| Formula | Space group | Case | Theory | Remark | Result |
|---|---|---|---|---|---|
| C | Fd-3m | As on C's site next to interstitial C, charge +2, spin 1/2, about Cs symmetry, nucleus: C with 3 C at 1.31 to 1.43 Å, part of the defect and with the most spin | HSE06 | - | isotropic ¹³C hyperfine coupling constant 118 MHz; anisotropic ¹³C HFC A<sub>aniso</sub> (A∥ = A<sub>iso</sub> + 2A_aniso) 69.0 MHz; Voronoi spin population of the atom 0.586 electrons; local s-channel spin population (PAW-sphere projection) 0.028 electrons; atomic p spin population ρ<sub>p</sub> (PAW sphere) 0.371 electrons |
| 4H-SiC | - | silicon-site beryllium complexed with silicon-site titanium, 4H polytype, charge -1, spin 1/2, on the hexagonal site of Si and the quasi-cubic site of Si, about C1 symmetry, nucleus: C with 4 Si at 1.89 to 1.90 Å, 2.96 Å from the atom with the most spin | r²SCAN on HSE06 geometries | in a test radical the isotropic part was over 25% off the all-electron value | isotropic ¹³C hyperfine coupling constant 15.3 MHz; anisotropic ¹³C HFC A<sub>aniso</sub> (A∥ = A<sub>iso</sub> + 2A_aniso) 6.73 MHz |